First-principles data

r²SCAN+rVV10 predicts that Va$_\text{Nb}^{0}$ in tetragonal Nb-W-Cr compound NbWCr$_2$ (space group P4/mmm, tetragonal) (supercell size: 32 atoms) has a density of states within about 0.4 eV of the Fermi energy of 0.815 states/eV per atom. WC predicts that W substituting for Co in B20 CoSi (space group P213) (1 in 16) (remark: doubtful: it includes the strain energy of another functional's geometry) has a substitutional energy of 2.64 eV.